DFT results

r2SCAN+rVV10 predicts that PaScK2Te4 in P2/m has a Sc 3d PDOS at E_F (states/eV/Sc atom) of 0.73, a Pa 6d PDOS at E_F (states/eV/Pa atom) of 0.38, a Pa 5f PDOS at E_F (states/eV/Pa atom) of 1.14, a Te 5s PDOS at E_F (states/eV/Te atom) of 0.003 and a Te 5p PDOS at E_F (states/eV/Te atom) of 0.037.